wurtzite aluminum nitride [P6_3mc], scandium-beryllium pair (Sc_Al–Be_Al), charge +1, spin 1, about C1 symmetry, nucleus: Al with 4 N at 1.85 to 1.94 Å, 3.81 Å from the atom with the most spin | r2SCAN on HSE06 geometries (remark: the isotropic part lacks core polarization) | isotropic ²⁷Al hyperfine coupling a -12.1 MHz | axial ²⁷Al hyperfine coupling b (A∥ = a + 2b) 0.65 MHz